defect chalcopyrite HgGa2Se4 (I-4)
functional: r²SCAN+D4
average volume per atom: 25.7 Å³ per atom

SrIn2As2 (P63/mmc)
functional: AM05
aggregate shear modulus: 30.3 GPa
isotropic modulus of elasticity E: 74.8 GPa
effective isotropic Poisson ratio: 0.232
C11: 88.4 GPa
C12: 24.3 GPa
C13: 26.6 GPa